DFT-r2SCAN run on Pt₅Cu₇(010) surface [C2/m], 8.1-Å-thick slab finished: γ_surf = 1.80 J m⁻²
vdW-DF-cx run on NbW₃Se₇Te [P3m1], Bi substitutional on W (site 1 of 3), 1 in every 9 substituted finished: DOS near EF (about ±0.4 eV) = 0.343 states/eV per atom
DFT-PBEsol run on Co3Cu [Pmmn] finished: formation energy from the elements = 0.11 eV atom⁻¹
MS-B86bl run on CaPdIn [P31m] finished: DOS near EF (about ±0.4 eV) = 0.475 states/eV per atom
DFT-PBEsol run on ZrSnO₄(100) surface [I4̄m2], 9.9-Å-thick slab finished: γ_surf = 1.12 J m⁻²
N12-SX run on ordered Mg₀.₈Zn₀.₂Se(112̄0) surface [R3m], 8.3-Å-thick slab finished: calculated band-gap energy = 3.61 eV
DFT-HSE06 run on gallium(III) fluoride, (101̄0) surface slab, around 7 Å in thickness finished: ionization potential (IP) = 11.39 eV
DFT-PBEsol run on HfNiSi₂ [P4/nmm] finished: lowest zone-centre optic mode frequency (negative when imaginary) = 110.4 1/cm
DFT-HSE06 run on IrBiO4 [P21/c], (001) surface, 11.0 Å film (remark: doubtful: it includes the strain energy of another functional's geometry) finished: γ_surf = 0.68 J m⁻²
DFT-HSE06 run on In₄GaBAs₆ [P1] finished: calculated largest gap near EF = 0.302 eV, calculated gap between the highest occupied and lowest unoccupied levels = 0.302 eV
HISS run on SrCrMn2F8 [Cmmm], (010) surface, 11.1 Å film (remark: not the ground state) finished: E_vac − E_CBM = 2.20 eV
DFT-PBEsol run on Mn12AlGa3 [Im-3m] finished: formation energy from the elements = 0.01 eV atom⁻¹